{"compound": "In₂GaAsSb₂", "space_group": "P4̄m2", "system": "at 2 GPa", "method": "DFT (PBEsol)", "lowest optical phonon at the zone centre (negative if imaginary) [cm⁻¹]": 30.30}
{"compound": "InGaZnO4", "space_group": "R3m", "system": "-4.5% uniaxial strain along [11-20]", "method": "r2SCAN+D3(BJ)", "lowest optical phonon at the zone centre (negative if imaginary) [cm⁻¹]": 83.95, "mean electronic relative permittivity": 4.048, "long-wavelength refractive index (mean over directions)": 2.012, "experimental value": "unstrained InGaZnO4 (phase not stated): electronic permittivity = 3.6"}
{"compound": "KNaCdTe2", "space_group": "I-4m2", "method": "vdW-DF3-opt1", "lowest optical phonon at the zone centre (negative if imaginary) [cm⁻¹]": 57.71}
{"compound": "HgZn₂SeTe₂", "space_group": "Imm2", "system": "+1% uniaxial strain along [010], other dimensions held", "method": "HISS", "lowest optical phonon at the zone centre (negative if imaginary) [cm⁻¹]": 33.32}
{"compound": "MnInAl₂", "space_group": "I4/mmm", "method": "HSE06 hybrid DFT", "lowest optical phonon at the zone centre (negative if imaginary) [cm⁻¹]": 100.3}
{"compound": "ordered In₀.₂₅Ga₀.₇₅P₀.₂₅Sb₀.₇₅", "space_group": "P3m1", "system": "+2% uniaxial strain along [0001], other dimensions held", "method": "PET-OMat-S (machine-learned potential)", "lowest optical phonon at the zone centre (negative if imaginary) [cm⁻¹]": 31.14}
{"compound": "HfPdCuIn", "space_group": "F4̄3m", "system": "+3% biaxial strain in the (110) plane", "method": "SevenNet-l3i5 (machine-learned potential)", "lowest optical phonon at the zone centre (negative if imaginary) [cm⁻¹]": 59.22}
{"compound": "Sn₂PbSi₅", "space_group": "P4̄2m", "system": "-0.75% uniaxial strain along [001]", "method": "PET-MAD-S 1.6 (machine-learned potential)", "lowest optical phonon at the zone centre (negative if imaginary) [cm⁻¹]": 56.82}
{"compound": "Na2RuO2Cl4", "space_group": "I4/mmm", "method": "DFT (PBEsol)", "remark": "doubtful: two programs disagree under PBEsol", "lowest optical phonon at the zone centre (negative if imaginary) [cm⁻¹]": -91.33}
{"compound": "CsRbS", "space_group": "P4₂/mmc", "method": "r2SCAN meta-GGA", "lowest optical phonon at the zone centre (negative if imaginary) [cm⁻¹]": 43.00, "mean lattice thermal conductivity at 300 K [W/(m K)]": 1.072, "lattice thermal conductivity across the c axis at 300 K [W/(m K)]": 1.098, "lattice thermal conductivity along the c axis at 300 K [W/(m K)]": 1.021, "mean lattice thermal conductivity at 300 K with a single isotope of each element [W/(m K)]": 1.073}
{"compound": "Cs₂MgGeCl₆", "space_group": "Fm3̄m", "system": "on the lattice of Cs2CdGeCl6", "method": "PET-MAD-S 1.6 (machine-learned potential)", "lowest optical phonon at the zone centre (negative if imaginary) [cm⁻¹]": 37.18}
{"compound": "Cs₄AuHCl₂", "space_group": "P2/m", "system": "+0.5% uniaxial strain along [010]", "method": "PET-MAD-S 1.6 (machine-learned potential)", "lowest optical phonon at the zone centre (negative if imaginary) [cm⁻¹]": 25.00}
{"compound": "SnO", "space_group": "Pmn21", "system": "-2% biaxial strain in the (001) plane", "method": "DFT-LDA", "remark": "doubtful: it relaxed to a cell whose proportions differ from the given one's by over 8%", "lowest optical phonon at the zone centre (negative if imaginary) [cm⁻¹]": 100.3}
{"compound": "NaLiS", "space_group": "F4̄3m", "method": "PET-OMAD-S (machine-learned potential)", "lowest optical phonon at the zone centre (negative if imaginary) [cm⁻¹]": 240.5}
{"compound": "ZrIr₂Zn", "space_group": "P4/mmm", "system": "+0.75% biaxial strain in the (110) plane", "method": "PET-OMat-S (machine-learned potential)", "lowest optical phonon at the zone centre (negative if imaginary) [cm⁻¹]": 112.7}
{"compound": "HfSnSSe₃", "space_group": "P3m1", "method": "PET-OMat-S+D3(BJ) (machine-learned potential)", "lowest optical phonon at the zone centre (negative if imaginary) [cm⁻¹]": 26.79}
{"compound": "NaBa₄CuC₂O₁₀", "space_group": "I4̄2m", "method": "DFT (PBEsol)", "lowest optical phonon at the zone centre (negative if imaginary) [cm⁻¹]": 32.95, "mean electronic relative permittivity": 3.817, "long-wavelength refractive index (mean over directions)": 1.954, "birefringence (extraordinary less ordinary index)": -0.074}
{"compound": "Mg2Sc6O", "space_group": "Fm-3m", "method": "DFT (PBEsol)", "lowest optical phonon at the zone centre (negative if imaginary) [cm⁻¹]": 60.63}
{"compound": "ordered SnS₀.₂₅Se₀.₅Te₀.₂₅", "space_group": "P2/m", "system": "on the lattice of Pb4SSe2Te", "method": "r2SCAN meta-GGA", "lowest optical phonon at the zone centre (negative if imaginary) [cm⁻¹]": -117.1}
{"compound": "MgLaCuP₂", "space_group": "P3m1", "system": "-0.8% biaxial strain in the (11-20) plane", "method": "r2SCAN meta-GGA", "lowest optical phonon at the zone centre (negative if imaginary) [cm⁻¹]": 94.16, "mean electronic relative permittivity": 12.06, "long-wavelength refractive index (mean over directions)": 3.473}
{"compound": "CaPdGa₂Ge", "space_group": "I4mm", "method": "SOGGA11", "lowest optical phonon at the zone centre (negative if imaginary) [cm⁻¹]": 48.88}
{"compound": "Pt₃Ni₂In", "space_group": "P4/mmm", "system": "on the lattice of Pt3Ni2Au", "method": "PET-OMat-S (machine-learned potential)", "lowest optical phonon at the zone centre (negative if imaginary) [cm⁻¹]": 51.90}
{"compound": "V₂MoN₃", "space_group": "R32", "system": "on the lattice of Ta2MoN3", "method": "HSE06 hybrid DFT", "lowest optical phonon at the zone centre (negative if imaginary) [cm⁻¹]": 154.1}
{"compound": "ordered In₀.₅Ga₀.₅S₀.₂₅Se₀.₇₅", "space_group": "Pm", "system": "-1% biaxial strain in the (001) plane", "method": "r2SCAN+D3(BJ)", "lowest optical phonon at the zone centre (negative if imaginary) [cm⁻¹]": 48.84}
{"compound": "Cd₂ZnF₆", "space_group": "P3̄m1", "method": "DFT (PBEsol)", "lowest optical phonon at the zone centre (negative if imaginary) [cm⁻¹]": -157.4, "mean electronic relative permittivity": 3.214, "long-wavelength refractive index (mean over directions)": 1.793, "birefringence (extraordinary less ordinary index)": 0.037}
{"compound": "TiIrZnCu", "space_group": "F4̄3m", "method": "DFT (PBEsol)", "lowest optical phonon at the zone centre (negative if imaginary) [cm⁻¹]": 128.1}
{"compound": "Ti₂Zr₃WC₃", "space_group": "P3m1", "method": "PET-OMAD-S (machine-learned potential)", "lowest optical phonon at the zone centre (negative if imaginary) [cm⁻¹]": 37.43}
{"compound": "orthorhombic YInO₃", "system": "at 6 GPa", "method": "r2SCAN meta-GGA", "lowest optical phonon at the zone centre (negative if imaginary) [cm⁻¹]": 29.25, "mean electronic relative permittivity": 4.194, "long-wavelength refractive index (mean over directions)": 2.048}
{"compound": "ordered Mg₀.₆Zn₀.₄Se", "space_group": "I4̄m2", "method": "DFT (PBEsol)", "lowest optical phonon at the zone centre (negative if imaginary) [cm⁻¹]": 31.36, "mean electronic relative permittivity": 5.671, "long-wavelength refractive index (mean over directions)": 2.381}
{"compound": "BaTe", "space_group": "P6₃/mmc", "system": "at 1.5 GPa", "method": "r2SCAN meta-GGA", "lowest optical phonon at the zone centre (negative if imaginary) [cm⁻¹]": 61.65, "mean electronic relative permittivity": 5.413, "long-wavelength refractive index (mean over directions)": 2.327, "birefringence (extraordinary less ordinary index)": 0.030, "experimental value": "BaTe (Fm-3m) at ambient pressure: refractive index = 2.44 (at 589 nm); BaTe (rock-salt, Fm-3m) at ambient pressure: electronic permittivity = 5.66"}
{"compound": "SnZn₄S₅", "space_group": "Imm2", "method": "MACE-MPA-0 (machine-learned potential)", "lowest optical phonon at the zone centre (negative if imaginary) [cm⁻¹]": 35.98}
{"compound": "LaIrZn", "space_group": "P6̄m2", "system": "+2.4% uniaxial strain along [1-100]", "method": "rev-vdW-DF2", "lowest optical phonon at the zone centre (negative if imaginary) [cm⁻¹]": 66.16}